Calculated properties

PBEsol ΔSCF on r²SCAN geometries predicts that Ge_{Hf} in hafnon (hafnium silicate) (charge -2, atom: Ge with 8 O at 2.23 to 2.46 Å, part of the defect) (remark: such values missed their lab check) has a Ge 2p XPS chemical shift vs. Ge on the Hf site (q = 0) of -3.00 eV.
r²SCAN+rVV10 predicts that the etch step *AlCl + *OH + HF(g) + HF(g) → *AlCl-F + HF(g) + H2O(g) (HF turning OH into H2O, with a second HF as the proton's relay) on chlorinated α-Al2O3(0001) surface with 5.1 terminal Cl/nm² and 5.1 bridging OH/nm² (1.37 nm² surface cell) has a O-Al distance at the transition state (a bond that the reaction breaks, longest of 3) of 2.68 Å and a TS imag. freq. (lower limit) of 331 cm-1.
PBE0-D3(BJ) gives the gas-phase reaction PH2(tBu) + HF → PH2F + isobutane a reaction enthalpy ΔH_r at T = 298 K of -18.8 kJ mol⁻¹ and a reaction entropy change at 298 K, 1 bar of 21 J/(mol K).
ωB97M-V//ωB97X-D3(BJ) predicts that the gas-phase dissociative electron attachment e⁻ + SbCl2(NMe2) → SbCl2⁻ + NMe2 (remark: not checked against measurements; a ground state's spin is unsure) has a thermochemical threshold at 0 K of 0.48 eV.